First-principles data

NiSb4Te7 (space group P-3m1), at 6 GPa by r2SCAN+rVV10 (remark: doubtful: the average over energy may be far from the value at the Fermi level itself, and can even change the other way) → density of states within about 0.4 eV of the Fermi level 0.432 states/eV per atom
Mn3Co4Ge (space group Cmcm) by BEEF-vdW → density of states within about 0.4 eV of the Fermi level 0.578 states/eV per atom, spin polarisation near the Fermi level 73.97 %, largest spin moment on one atom 2.977 μB
Fe2Ni5Pd5 (space group Pmmm), Pmmm order with 67% unlike pairs by r2SCAN → density of states within about 0.4 eV of the Fermi level 0.777 states/eV per atom, spin polarisation near the Fermi level -64.73 %, largest spin moment on one atom 3.396 μB
YMn2C2 (space group I4/mmm), spins ferromagnetic by PBEsol+SOC → density of states within about 0.4 eV of the Fermi level 0.798 states/eV per atom, largest spin moment on one atom 0.592 μB, largest orbital moment on one atom, in size 0.004 μB